formula, symmetry, method, remark, result
Fe8Co2SnGe, "I4/mmm, tetragonal", r2SCAN+rVV10, -, total magnetic moment per atom 2.1 μB/atom
Ti2HgI2Br2, C2/m, HSE06, doubtful: it relaxed to a cell whose proportions differ from the given one's by over 8%, enthalpy of formation -0.9 eV per atom
In3GaAlSb5, "Imm2, orthorhombic", PET-OMAD-S (machine-learned potential), -, Hill shear modulus 23.00 GPa; Hill-averaged Young's modulus 59.09 GPa; VRH Poisson's ratio 0.284; Vickers hardness HV from an empirical formula 3.473 GPa; longitudinal acoustic velocity (polycrystalline average) 3.755 km s⁻¹; isotropic aggregate VS 2.061 km s⁻¹
ordered Sn0.5Ge0.2Si0.3, "R3m, rhombohedral", HSE06, -, atomic volume 28 Å3/atom
Pd5In, "R32, rhombohedral", HSE06, -, atomic volume 16 Å3/atom
TaNb3AsSb3, Pmm2, HSE06, -, calculated bandgap 0.0 eV
Zr2Ti2PbP, I4mm, MACE-MPA-0 (machine-learned potential), -, single-crystal elastic constant C44 72.67 GPa; VRH Poisson's ratio 0.320; longitudinal acoustic velocity (polycrystalline average) 5.303 km s⁻¹; isotropic aggregate VS 2.729 km s⁻¹; Debye temperature derived from elastic moduli 340.5 K
hcp Ru, P63/mmc, rev-vdW-DF2, -, lowest optical phonon frequency at Γ (imaginary shown as negative) 196.6 cm^-1